HSE06 on r2SCAN+rVV10 geometries run on antipolar Pbca phase of ZrO2 with uncompensated oxygen vacancies at 1.56% of the oxygen sites, fully relaxed Zr32O63 supercell (remark: not checked against measurements) finished: relative energy (polar Pca2_1 phase = 0) = -8.9 meV per formula unit
rev-vdW-DF2//r2SCAN+rVV10 run on amorphous AlOF, ligand transfer F* + Si(CH3)4 → CH3* + SiF(CH3)3, which hands CH3 to a top Al atom (originally bonded to 4 F and 2 O), 1.39 nm² cell (remark: not checked against measurements; one site of one small amorphous model; the starting site has a lower form) finished: adsorption energy of the reactant in the initial state, negative when bound = -0.48 eV, E(adsorbed products) − E(separated reactants) = 0.56 eV
hybrid DFT (HSE06) run on Pca2₁ ZrO2 with 12.5% La on cation sites, compensated by vacancies on 3.12% of O sites, zero stress, one Zr28La4O62 special quasirandom structure (SQS) (remark: not checked against measurements; the polar phase is strongly distorted) finished: lattice parameter a = 5.281 Å, b lattice parameter = 5.134 Å, lattice parameter c = 5.191 Å
hybrid DFT (HSE06) run on beta-Si3N4 [P63/m], Sn on Si's site, charge -1, spin 1/2, about Cs symmetry, nucleus: Si with 4 N at 1.69 to 1.77 Å, 3.0 Å from the atom with the most spin, mean of 2 alike (remark: this charge is never the stable one) finished: spin-up minus spin-down electron count in the atom's Voronoi cell = 0.005 electrons, PAW-sphere p spin population of the atom = 0.001 electrons, d-orbital spin population in the atom's PAW sphere = 0.001 electrons
r2SCAN+rVV10//rev-vdW-DF2 run on SiI3 adsorbed on Co/Si-terminated CoSi(100) (remark: the same calculation in rev-vdW-DF2 missed its lab check; some starts fell apart, so it may be short-lived; the slab's lower magnetic state isn't used) finished: formation energy E_f with respect to gaseous HI, SiH4 and H2 = -4.84 eV
RPBE//rev-vdW-DF2 run on HCN adsorbed on Si-terminated ZrSi2(021) (axes c < a < b) (remark: the same calculation in rev-vdW-DF2 missed its lab check) finished: adsorption energy, with more negative values meaning stronger binding = -0.95 eV, formation energy E_f with respect to gaseous CH4, NH3 and H2 = 2.25 eV
r2SCAN + Boltzmann transport with a constant relaxation time run on LaAu2 [P6/mmm], r2SCAN structure (remark: this method missed its lab check on Hall coefficients for a constant mean free path; the lattice has imaginary phonons at 295 K in one or more functionals) finished: ordinary RH at 295 K (H ∥ a, low-field limit, negative if electron-like) = 0.215 ×10⁻¹⁰ m³/C, ordinary weak-field Hall coefficient at 295 K with the field along the c axis (negative for electron-like carriers) = 0.751 ×10⁻¹⁰ m³/C, ordinary Hall effect (OHE) coefficient averaged over orientations at 295 K (weak field, negative for electrons) = 0.394 ×10⁻¹⁰ m³/C
PBEsol on r2SCAN+rVV10 geometries run on anatase polymorph of TiO2 with 1 Pb and 2 Ta incorporated substitutionally at Ti sites for every 8 formula units, energetically preferred among sampled configurations, mechanically free, P2 structure, axes a ≤ b of the anatase parent cell (remark: this method missed its lab check) finished: optical dielectric constant along the a axis = 5.98, relative permittivity at optical frequencies for E ∥ b = 5.98, optical-frequency dielectric constant for E ∥ c = 5.50
B2GP-PLYP-D3(BJ)//ωB97X-D3(BJ) run on gas-phase dissociative electron attachment e⁻ + AlMe2(tBu) → AlMe2 + tBu⁻ (remark: not checked against measurements) finished: thermochemical onset at 0 K = 3.05 eV
LDA on r2SCAN+rVV10 geometries run on short-circuited Cu(110)/Pca2_1-Hf0.5Zr0.5O2(001)/Cu(110) heterostructure, 8-cation-layer film, cation-ordered, fcc Cu electrodes strained to the film's lattice, monodomain, sharp interfaces, polarization referenced to the cubic fluorite phase (remark: the same calculation in HSE06 missed its lab check) finished: electron Schottky barrier height with polarization pointing away from the interface = 1.63 eV, electron Schottky barrier height with polarization pointing toward the interface = 1.71 eV, hole Schottky barrier height with polarization pointing away from the interface = 2.35 eV, hole injection barrier at the electrode to which the polarization points = 2.27 eV
HSE06-D3(BJ) on r2SCAN+rVV10 geometries run on one N2 molecule on free-standing monolayer h-BN with a triangular nine-atom hole (six B and three N) whose 9 rim atoms each carry one H, activated complex for permeation (remark: a lower path may be missing) finished: computed E_LUMO − E_HOMO at Γ (96 sheet atoms per periodic cell) = 4.24 eV
DD-r2SCAN run on monoclinic ZrO2 [P21/c], Te substitutional on O, 3-fold Zr-coordinated O site, mean distance 2.09 Å, total magnetic moment 0 μB for q = +2 and 1 μB for q = +1, metastable configuration for q = +1 (remark: it has rearranged away from the named sites; one charge is never the lowest (negative U); the host also self-traps holes; such values missed their lab check) finished: vertical luminescence energy for valence-band hole capture, initial defect charge +1 = 2.03 eV, vertical valence-band-to-defect transition energy, initial charge +2 = 5.27 eV
DFT (r2SCAN) run on indium zinc oxide (amorphous, 1 In per 3 Zn), Zn atom (neighbours O at 1.93, 1.95 and 2.00 Å; H at 1.69 Å; nearest metal Zn at 2.85 Å; 1.69 Å from the defect) at an O vacancy holding one H (charge +1; as H on metal; the missing O was bonded to 2 In and 2 Zn; nearest metals Zn at 1.8 Å, In at 2.2 Å, In at 2.4 Å, Zn at 2.6 Å and Zn at 3.0 Å) (remark: not checked against measurements; a learned potential made the glass; without the cell's charged background, about 0.2 eV higher per unit of positive charge; with the core hole its sign may differ) finished: initial-state Zn 1s core-level shift (CLS) from the mean Zn binding energy in the defect-free film = 0.54 eV, initial-state Zn 1s core-level binding energy shift relative to the same atom in the defect-free structure = 0.45 eV
one-shot HSE06 on r2SCAN+rVV10 orbitals and geometries run on a free-standing (101) film of 5 cation layers cut from tetragonal (P42/nmc) Hf0.5Zr0.5O2, indexed on a 3.6 × 3.6 × 5.2 Å cell, Hf and Zr in alternate planes, with 3 HCl taken up on each face per 45 Å² cell (remark: not checked against measurements; it may have no barrier to the lower form; sensitive to the arrangement of H; only metastable; the k-mesh can miss a band edge) finished: ionization potential (IP) at the face with the higher vacuum level = 8.65 eV, surface ionization potential on the side where the vacuum level lies lower = 8.28 eV, electron affinity χ on the side with the higher vacuum level = 3.47 eV, E_vac − E_CBM on the side where the vacuum level is lower = 3.10 eV, computed band-gap energy (counting any surface states) = 5.2 eV
r2SCAN-D4/SMD//B3LYP-D4 with no outer waters run on the aqueous conversion of [Zr(C2O4)(OH)3(H2O)]⁻ (distorted octahedral, singlet, ligand bound by 2 carboxyl O) to [Zr(C2O4)(OH)3]⁻ (trigonal bipyramidal, singlet, ligand bound by 2 carboxyl O), balanced by liquid water; ligand, in any protonation state: oxalate (remark: not checked against measurements) finished: standard Gibbs energy change (ΔG°, 25 °C) = 15.7 kJ mol⁻¹
DFT (PBEsol) run on cubic Cu [Fm-3m], S_i at the 1/2⟨110⟩ 60° dislocation, b = 1/2⟨110⟩, line direction ⟨110⟩, slip plane (111), defect spacing of 7.6 Å along the line (remark: the same calculation in r2SCAN missed its lab check) finished: binding energy to the dislocation (positive = attractive) = 1.48 eV
ωB97X-D3(BJ) run on gas-phase reaction Si(CH3)2(N(CH3)2)2 + SiH(OSiH3)3 → SiH(CH3)2(N(CH3)2) + Si(OSiH3)3(N(CH3)2), second reactant: a molecular model of a hydride; surface modeled: silica finished: molar activation entropy from infinitely separated reactants along the singlet reaction path at 1 bar and 298 K = -233.1 J/(mol K), ΔZPE‡ (singlet, relative to separated reactants) = 11.9 kJ mol⁻¹
DFT-LDA run on tetragonal (P42/nmc) ZrO2 with Y on 6.25% of the cation sites, Ge on 3.12% of the cation sites and compensating vacancies on 1.56% of the O sites, stress-free, one quasi-random Zr29Y2GeO63 cell (remark: not checked against measurements) finished: shortest cell edge in the pseudocubic setting = 5.051 Å, bpc (apc ≤ bpc ≤ cpc) = 5.051 Å, long-axis lattice parameter of the pseudocubic cell = 5.089 Å
HSE06-D3(BJ)//r2SCAN+rVV10 run on Cl-Si(100) surface (2×1, 1 Cl on each dimer atom), etch step (*Si)2(*SiCl)SiCl + HCl(g) → (*Si)2SiCl2 + *SiHCl (HCl breaking the Si-Si dimer bond; doped with P; P in place of a subsurface Si, two bonds from the site), cell area 1.18 nm² (remark: not checked against measurements; a state is metallic, and so sensitive to the k-mesh; for very heavy doping, and the dopant's effect is uncertain by about 0.1 eV; its electronic state is in doubt) finished: reaction energy from separated reactants to product = 0.02 eV
RPBE//rev-vdW-DF2 run on the reaction SiH3Br* → SiH2Br* + H* on Si-terminated hexagonal MoSi2(10-11) (remark: not checked against measurements) finished: reaction energy relative to isolated adsorbed species, without coadsorbate interactions = -0.52 eV
RPBE run on Ti-doped Σ13 (431)[-111] symmetric tilt grain boundary of bcc Mo, solute coverage 0.99 atoms/nm² (remark: the same calculation in r2SCAN missed its lab check; the solute's site lies off the boundary plane) finished: impurity segregation energy at its preferred segregation site, relative to its preferred site in bulk molybdenum (negative if bound) = -0.05 eV
DD-r2SCAN run on hexagonal La2O3 [P-3m1], Zr substitutional on La, lowest formation energy configuration for each q (remark: not checked against measurements) finished: P_min (q = -1, EF at VBM), lowest principal value of the elastic dipole tensor Pij (P > 0 for expansion) = -5.3 eV, elastic dipole P_mid (intermediate eigenvalue, positive for outward expansion of the crystal), charge -1, EF = VBM = -0.1 eV, highest principal component of the elastic dipole tensor, P_max (charge state -1, Fermi level at the valence band maximum, positive for expansion of the host) = 1.4 eV
r2SCAN on r2SCAN+rVV10 geometries run on a-SiN:H with 20 at.% H (Si44N62H26 model), reaction Si-N + H2O → Si-OH + H-N of one molecule with one Si-N bond, one typical bond, r = 1.71 Å, θ(Si–N–Si) = 111°/131° to it, nearest neighbors of attacked Si: 4 N, of leaving N: 3 Si (remark: the same calculation in r2SCAN+rVV10 missed its lab check on reaction energies; the glass is a bond-switching model; other bonds change too; the attacked bond doesn't fully break) finished: energy of reaction from the separated gas molecule and glass, negative when energetically favored = 1.27 eV
DFT-LDA run on monoclinic Hf0.5Zr0.5O2, space group P21/c, polar-phase (011) in-plane lattice, ε∥ = 0%, this phase in its lowest-energy epitaxial orientation, single quasirandom Hf16Zr16O64 supercell (remark: not checked against measurements) finished: shortest cell edge in the pseudocubic setting = 5.057 Å, bpc (apc ≤ bpc ≤ cpc) = 5.198 Å, long-axis lattice parameter of the pseudocubic cell = 5.343 Å